[r2SCAN+rVV10] Rb10K9InN60 in P1: energy gain upon hole self-trapping = 1.25 eV, STH level depth = 2.60 eV
[r2SCAN] CaTi3O7 in P21/m: energy gain upon hole self-trapping = 0.67 eV, STH level depth = 1.94 eV
[r2SCAN] Ba6Al12O25 in C2: energy gain upon hole self-trapping = 1.38 eV, STH level depth = 3.04 eV
[r2SCAN] orthorhombic strontium stannate in Pnma: energy gain upon hole self-trapping = 0.38 eV, STH level depth = 1.34 eV